Calculated properties

## CsNb2S4 [Pnnm], (010) surface
r2SCAN+rVV10 results
WF: 0.93 eV

## Ti5Ir3 [P4/mmm], (111) surface
r²SCAN results
WF: 4.13 eV

## orthorhombic CaIrIn4(015) [Pmma]
r²SCAN results
WF: 3.71 eV

## orthorhombic Ti6MoCo5(100) [Immm]
r²SCAN results
WF: 4.33 eV

## rhombohedral Sc3Fe7B2(01-18) [R-3m]
r²SCAN results
WF: 3.89 eV

## Ta8Mn [I4/mmm], (310) surface, no spin
r²SCAN results
WF: 3.98 eV

## cubic antiperovskite Mn3InN(110)
r²SCAN results
WF: 3.88 eV

## AuTl8 [I4/mmm], (301) surface
r²SCAN results
WF: 3.58 eV

## orthorhombic CaMg4Zn(012) [Pmma]
PBEsol results
WF: 3.57 eV

## tetragonal Mn6FeCo(201) [P4/mmm]
r²SCAN results
WF: 4.63 eV

## orthorhombic BaPd5P3(130) [Cmcm]
r²SCAN results
WF: 3.90 eV

## Zr2NiP [P21/m], (10-1) surface, no spin
r²SCAN results
WF: 3.05 eV

## Mo3B [Cmcm], (130) surface
r²SCAN results
WF: 4.63 eV

## orthorhombic Ba2Cu3Sn5(211) [Ibam]
r²SCAN results
WF: 3.59 eV

## orthorhombic CsCuSe2(011) [Pmmm]
r²SCAN results
WF: 4.12 eV

## LiBa3Os2O9 [P63/mmc], (0001) surface
r²SCAN results
WF: 3.51 eV